formula	space group	case	theory	remark	result
trigonal NiGeTeO6	P-31c, No. 163	-	r2SCAN+U and HSE06	-	strongest infrared line 549 cm-1; strongest infrared line's intensity 2173 km/mol; total infrared intensity 5668 km/mol; highest polar longitudinal frequency 757 cm-1
monoclinic LuCu2O4	C2/c, No. 15	at T = 600 K	r2SCAN	-	lattice thermal conductivity within one 100 nm grain (a) 4.3 W/(m K); lattice thermal conductivity within one 100 nm grain (b) 4.8 W/(m K); lattice thermal conductivity within one 100 nm grain (c) 4.3 W/(m K)
monoclinic Cu2ZnSiTe3S	Cm, No. 8	at T = 600 K	r2SCAN	-	lattice thermal conductivity within one 100 nm grain (a) 1.8 W/(m K); lattice thermal conductivity within one 100 nm grain (b) 1.8 W/(m K); lattice thermal conductivity within one 100 nm grain (c) 1.6 W/(m K)
orthorhombic PbS	Cmcm, No. 63	-	HSE06 + spin-orbit coupling	-	undoped conductivity over relaxation time (600 K) 2.8e-05 ×10¹⁸ per Ω m s; undoped conductivity over relaxation time (900 K) 0.0043 ×10¹⁸ per Ω m s
LaTeCl	P4/nmm	-	HSE06	-	electronic permittivity 7.17; refractive index 2.68; birefringence 0.226; reflectance below the gap 0.208; electronic polarisability 13.7 Å³ per formula unit
cobaltite (CoAsS)	-	-	r2SCAN	signs depend on the cell's orientation	electrons' part of the Pockels coefficient (r33) 0.65 pm/V; electrons' part of the Pockels coefficient (r23) 0.23 pm/V; electrons' part of the Pockels coefficient (r42) 0.23 pm/V; electrons' part of the Pockels coefficient (r13) 0.01 pm/V; electrons' part of the Pockels coefficient (r51) 0.01 pm/V
Ca2CoWO6	R3	-	r2SCAN+U and HSE06	-	elastic constant (C11) 264 GPa; elastic constant (C12) 134 GPa; elastic constant (C13) 87.5 GPa; elastic constant (C33) 149 GPa; elastic constant (C44) 59.5 GPa; elastic constant (C14) 5.4 GPa
Sm3FeO6	Cmc21	-	r2SCAN+U	-	volume 14 Å³ per atom